{"formula": "monoclinic BaW₂Se₆", "sg": "C2/m", "xc": "OFR2", "heat of formation [eV/atom]": -0.69}
{"formula": "cubic Ag₂LaCu", "sg": "F4̄3m", "xc": "DFT (r2SCAN)", "heat of formation [eV/atom]": -0.07}
{"formula": "cubic CrCo₂Zn", "sg": "Fm3̄m", "xc": "TM", "heat of formation [eV/atom]": 0.07}
{"formula": "hexagonal Fe₆BSiGe", "sg": "P6̄", "xc": "MACE-MPA-0 (machine-learned potential)", "heat of formation [eV/atom]": -0.24}